Simulation summary

crystal, case, functional, remark, result
N-doped (20-21)[1-210] symmetric tilt GB in hcp Ru, one segregated atom for every 0.72 nm² of boundary, RPBE, only its sign in r2SCAN was checked against measurements, "Rice-Wang change in work of separation per solute atom, solute at its most stable site on either fracture surface (negative if embrittling) -1.62 eV"
interstitial N at the (211) twin boundary in C11b MoSi2, one segregated atom for every 0.85 nm² of boundary, r²SCAN, not checked against measurements, "Rice-Wang change in work of separation per solute atom, solute at its most stable site on either fracture surface (negative if embrittling) -1.77 eV; change in work of separation per unit area (solute at its most stable site on either fracture surface) -0.33 J m⁻²; energy to transfer the solute from an interstitial site in bulk MoSi2 to its most stable site on either fracture surface -4.04 eV"
Ta at the Σ17 (530)/[001] STGB of body-centered cubic Mo, one segregated atom for every 0.87 nm² of boundary, GGA-PBEsol, only its sign in r2SCAN was checked against measurements, "Rice-Wang change in work of separation per solute atom, solute at its most stable site on either fracture surface (negative if embrittling) 0.04 eV"
S at the coincidence interface of Ru(0001) with β-Si3N4(0001), "one solute atom per 1.58 nm², matched at 25:3 surface cells, rotated by 30°, Si3N4 strained by 2.6% and 2.6%", RPBE, "the same calculation in r2SCAN missed its lab check; an idealized interface, with no sites tried inside the Si3N4; includes a transfer of charge that parted faces wouldn't have", "Δ(2γ_int) per solute atom in the Rice-Wang model, solute on the Si3N4 fracture surface (negative = embrittling) 0.23 eV"
O at the Σ11 (332)[1-10] symmetric tilt grain boundary of fcc Cu, one segregated atom for every 1.20 nm² of boundary, GGA-PBEsol, only its sign in r2SCAN was checked against measurements, "Rice-Wang change in work of separation per solute atom, solute left in its as-cleaved position (negative if embrittling) -0.93 eV"
W substituting for Al at the Σ5 (310)[001] symmetric tilt grain boundary in RhAl with the CsCl structure, one segregated atom for every 0.84 nm² of boundary, r²SCAN, not checked against measurements, "Rice-Wang change in work of separation per solute atom, solute left in its as-cleaved position (negative if embrittling) 0.75 eV; solute-induced change in work of separation, without solute migration to a more stable surface site 0.14 J m⁻²; ΔE_seg,surf vs substitutional site in bulk RhAl, as-cleaved solute position, negative if bound -0.72 eV"
phosphorus at the coincidence interface of iridium (111) with silicon-terminated 3C-SiC(111), "one solute per 0.77 nm² of interface, lattice-matched at 4:3 surface cells with a 30° twist, mismatch strain of 1.9% and 1.9% taken up by SiC", GGA-PBEsol, "the same calculation in r2SCAN missed its lab check; an idealized interface, with no sites tried inside the SiC; the conductor would break within itself first", "Rice-Wang ΔW_sep per solute, solute retained on the cleaved Ir surface (< 0 embrittling) -2.21 eV"
Cl-doped Σ7 (321)[-111] symmetric tilt grain boundary in fcc Ir, one segregated atom for every 0.83 nm² of boundary, r²SCAN, only its sign was checked against measurements, "Rice-Wang change in work of separation per solute atom, solute at its most stable site on either fracture surface (negative if embrittling) -4.73 eV; change in work of separation per unit area (solute at its most stable site on either fracture surface) -0.91 J m⁻²"